Ru(0001), with a quarter layer of O in hcp hollows (2×2), surface O atom (bonded to 3 Ru, and to W of the adsorbate; level with the adsorbate-free surface's top heavy atom) beside intact adsorbed WOCl4, coverage 0.99 per nm² | r²SCAN+rVV10 (remark: at best metastable, as a reacted form is lower) | distance from O to its nearest bonded Ru neighbour: 2.03 Å | O-Ru bond length (max): 2.07 Å | d(O–W_ads): 2.02 Å